DFT results

| Formula | Space group | Method | Result |
|---|---|---|---|
| La2Cu2Sn | Cmmm | r2SCAN | elastic constant (C44) 28.1 GPa; elastic constant (C55) 16.6 GPa; elastic constant (C66) 33.7 GPa |
| Fe(SO4)F | P-1 | r2SCAN+U | elastic constant (C44) 46.4 GPa; elastic constant (C55) 52.0 GPa; elastic constant (C66) 17.2 GPa; elastic constant (C14) 2.9 GPa; elastic constant (C15) -16.6 GPa; elastic constant (C16) -20.6 GPa |
| NH4FeBr3 | P1 | r2SCAN+U+rVV10 | elastic constant (C44) 9.7 GPa; elastic constant (C55) 3.4 GPa; elastic constant (C66) 5.4 GPa; elastic constant (C14) 0.0 GPa; elastic constant (C15) -2.5 GPa; elastic constant (C16) -4.9 GPa |
| Sr2Rh5B4 | Fmmm | r2SCAN | elastic constant (C11) 329 GPa; elastic constant (C12) 84.4 GPa; elastic constant (C13) 87.0 GPa; elastic constant (C22) 240 GPa; elastic constant (C23) 108 GPa; elastic constant (C33) 341 GPa |